{"formula": "gaseous MoO2(OEt)⁺", "case": "cation of: ethoxodioxomolybdenum", "xc": "ωB97M-V//ωB97X-D3(BJ)", "ground state multiplicity M": 1}
{"formula": "gaseous Ru(iPr-fmd)2", "case": "iPr-fmd: N,N'-diisopropylformamidinato", "xc": "ωB97M-V//PBE0-D3(BJ)", "electronic ground-state spin multiplicity": 3}
{"formula": "gaseous Cd(NMe2)", "xc": "ωB97M-V//PBE0-D3(BJ)", "electronic ground-state spin multiplicity": 2}
{"formula": "gaseous V(CH3)Cl3", "xc": "ωB97M-V//ωB97X-D3(BJ)", "multiplicity of the most stable spin state": 2}
{"formula": "gaseous IrCp(CO)(PMe3)", "xc": "ωB97M-V//PBE0-D3(BJ)", "electronic ground-state spin multiplicity": 1}
{"formula": "gaseous AuMe3(SMe2)", "xc": "ωB97M-V//PBE0-D3(BJ)", "electronic ground-state spin multiplicity": 1}
{"formula": "gaseous ZrF⁻", "case": "anion of: zirconium monofluoride", "xc": "ωB97M-V//ωB97X-D3(BJ)", "ground state multiplicity M": 3}
{"formula": "gaseous InMe(dmp)⁻", "case": "anion of: (3-dimethylaminopropyl)(methyl)indium", "xc": "ωB97M-V//ωB97X-D3(BJ)", "ground state multiplicity M": 1}
{"formula": "gaseous Zn(SiH3)⁻", "case": "anion of: (silyl)zinc", "xc": "ωB97M-V//ωB97X-D3(BJ)", "ground state multiplicity M": 1}
{"formula": "gaseous FeCp(SiH3)(CO)", "case": "name: carbonyl(cyclopentadienyl)(silyl)iron", "xc": "ωB97M-V//ωB97X-D3(BJ)", "ground state multiplicity M": 3}
{"formula": "gaseous Mo(O)Et⁺", "case": "rearranged, cation of: ethyloxomolybdenum", "xc": "ωB97M-V//ωB97X-D3(BJ)", "remark": "a ground state's spin is unsure", "ground state multiplicity M": 1}
{"formula": "gaseous BF(OH2)", "case": "name: aquafluoroboron", "xc": "ωB97M-V//ωB97X-D3(BJ)", "remark": "the neutral has a lower form", "ground state multiplicity M": 1}
{"formula": "gaseous Pt(MeCp)⁺", "case": "cation of: (methylcyclopentadienyl)platinum", "xc": "ωB97M-V//ωB97X-D3(BJ)", "ground state multiplicity M": 1}
{"formula": "gaseous GaMe(NH3)", "case": "name: ammine(methyl)gallium", "xc": "ωB97M-V//ωB97X-D3(BJ)", "ground state multiplicity M": 1}
{"formula": "gaseous OPh⁺", "case": "cation of: phenoxyl radical", "xc": "ωB97M-V//ωB97X-D3(BJ)", "ground state multiplicity M": 1}
{"formula": "gaseous nPr⁻", "case": "anion of: propyl radical", "xc": "ωB97M-V//ωB97X-D3(BJ)", "remark": "the ion is at best metastable", "ground state multiplicity M": 1}